Within r2SCAN+rVV10 shifted to the HSE06 gap, Cs2Be2S3 (space group C2/c) is found to have a refractive index at long wavelengths of 1.87, an electronic permittivity of 3.51, a refractive index at 589 nm of 1.92, a birefringence at long wavelengths of 0.086, a birefringence at 589 nm of 0.098 and a Abbe number of 25.
Within r2SCAN+rVV10, orthorhombic Cu2At3 (space group Imm2) is found to have an absorption of a small sphere in water (400 to 700 nm) of 2.8 μm²/μm³ and an absorption of a small sphere in water (700 to 1350 nm) of 24 μm²/μm³.
Within r2SCAN+rVV10, monoclinic C6H5Cl2N (space group P21/c) is found to have a nearest neighbours (H–N) of 1.01 Å, a nearest neighbours (C–H) of 1.08 Å, a nearest neighbours (C–C) of 1.38 Å, a nearest neighbours (C–N) of 1.38 Å and a nearest neighbours (C–Cl) of 1.74 Å.
orthorhombic CaLaPdSi3 (space group Fmmm) was studied in DFT-r2SCAN, where its elastic constant (C11) equals 206 GPa, its elastic constant (C12) equals 38.9 GPa, its elastic constant (C13) equals 65.1 GPa, its elastic constant (C22) equals 126 GPa, its elastic constant (C23) equals 40.4 GPa and its elastic constant (C33) equals 191 GPa.
Within r2SCAN+U+rVV10, trigonal NaAgMoBr6 (space group P-31c) is found to have a formation energy of -0.82 eV/atom.
monoclinic Na2YNpSe4 (space group P2/m) was studied in r2SCAN+rVV10, where its electron mass (along b) equals 0.26 m_e, its electron mass (at 4° from [101]) equals 0.59 m_e and its electron mass (at 4° from [10−1]) equals 1.6 m_e.
Within r2SCAN+rVV10, monoclinic Sn3S2Cl2 (space group C2/m) is found to have a nearest neighbours (Sn–S) of 2.65 Å and a nearest neighbours (Sn–Cl) of 2.83 Å.
Sr2LaAl9 (space group R-3m) was studied in DFT-r2SCAN, where its unscreened plasma energy of free electrons equals 3.73 eV, its least unscreened plasma energy over polarisations equals 3.37 eV, its lowest plasmon equals 13.16 eV, its plasmonic quality −ε1/ε2 at 633 nm equals 0.39, its sunlight absorbed by an opaque piece equals 32 % and its daylight through a 10 nm film equals 17 %.